Computed values

r²SCAN run on Sr2AgZn [P21/m] finished: plasma frequency = 3.67 eV, rms Fermi velocity = 5.01 ×10⁵ m/s, resistivity times mean free path = 20.6 ×10⁻¹⁶ Ω m², lowest plasma frequency = 2.82 eV, highest plasma frequency = 4.55 eV, resistivity times mean free path along best axis = 14.7 ×10⁻¹⁶ Ω m²
r²SCAN+rVV10 run on 4Ha-niobium diselenide finished: magnetisation = 0.011 T, spin polarisation at Fermi level = 4 %
HSE06 run on NaUO2Cl2 [Amm2] finished: calculated band gap = 3.73 eV
r²SCAN run on KCuScS3 [P21/m] finished: formation energy = -1.41 eV/atom
r²SCAN run on Ba2Sr3Al6 [P-6m2] finished: shear modulus = 18.6 GPa, Young's modulus = 47.0 GPa, Poisson ratio = 0.27, density = 3.48 g/cm³, hydrostatic bulk modulus = 33.3 GPa, universal anisotropy index = 0.06
r²SCAN run on ScMgRhIn3 [Pmma] finished: absorption of a small sphere in water (400 to 700 nm) = 13 μm²/μm³, absorption of a small sphere in water (700 to 1350 nm) = 3.6 μm²/μm³
r²SCAN run on Y4SiSeS2 [P2/m] finished: formation energy = -1.92 eV/atom
r²SCAN run on γ-titanium monohydride [P42/mmc] finished: elastic constant (C11) = 239 GPa, elastic constant (C12) = 61.3 GPa, elastic constant (C13) = 98.4 GPa, elastic constant (C33) = 242 GPa, elastic constant (C44) = 71.9 GPa, elastic constant (C66) = 7.7 GPa
r²SCAN+rVV10 run on Hg3SnTe2Cl6 [C2/m] finished: nearest neighbours (Sn–Cl) = 2.45 Å, nearest neighbours (Hg–Te) = 2.70 Å
r²SCAN run on MoCrCo2 [Fm-3m] finished: Curie temperature = 785 K, mean field temperature = 1100 K, Curie Weiss temperature = 1100 K, magnon bandwidth = 418 meV
r²SCAN run on La2Cu4Ge3As [P4mm] finished: interband ε2 (0.5 eV) = 49, interband ε2 (0.75 eV) = 49, interband ε2 (1 eV) = 39, interband ε2 (1.25 eV) = 27, interband ε2 (1.5 eV) = 19, interband ε2 (2 eV) = 17
r²SCAN run on Y5In2Si [Pbam] finished: electrons per atom (filled shells, Si 3p) = 3.2, band centre from the Fermi level (filled shells, Si 3p) = -2.20 eV
r²SCAN run on Sc5Cu4Ag [P4/mmm] finished: interband ε2 (0.5 eV) = 85, interband ε2 (0.75 eV) = 29, interband ε2 (1 eV) = 11, interband ε2 (1.25 eV) = 7.4, interband ε2 (1.5 eV) = 6.9, interband ε2 (2 eV) = 6.5
r²SCAN run on NiAlSi [F-43m] (remark: metallic, and in good metals electrons carry most of the heat) finished: electronic thermal conductivity by Wiedemann Franz at 300 K = 110 W/(m K), bulk over shear modulus = 2.21, longitudinal sound speed = 7.33 km/s, transverse sound speed = 3.89 km/s, mean sound speed = 4.35 km/s, Debye temperature = 541 K, minimum lattice thermal conductivity = 1.5 W/(m K)
r²SCAN run on MoCr2Ni9 [P4/mmm] finished: permittivity at 633 nm (ε1) = -2.8, permittivity at 633 nm (ε2) = 40
r²SCAN+rVV10 run on TlIBr [I4/mmm] finished: field gradient Vzz (Br) = 10.9 ×10²¹ V/m², field gradient's asymmetry (Br) = 0.00, quadrupole coupling size (Br) = 81.2 MHz, highest NQR line (Br) = 40.6 MHz